- low-density a-InGaZnO4 model with ρ = 5.53 g·cm⁻³, Zn atom (neighbours O at 1.92, 2.03 and 2.06 Å; H at 1.66 Å; nearest metal Ga at 2.94 Å; 1.66 Å from the defect) at an O vacancy holding one H (charge +1; as H on metal; the missing O was bonded to 1 Ga and 2 Zn; nearest metals Ga at 1.7 Å, Zn at 2.0 Å, Ga at 3.0 Å, Zn at 3.1 Å and Ga at 3.7 Å): r2SCAN meta-GGA (remark: not checked against measurements; a learned potential made the glass; without the cell's charged background, about 0.2 eV higher per unit of positive charge; with the core hole its sign may differ) initial-state ΔBE(Zn 1s) vs. the Zn mean in the defect-free film 1.12 eV, Zn 1s binding energy shift without final-state effects, relative to the same atom in the absence of the defect 0.85 eV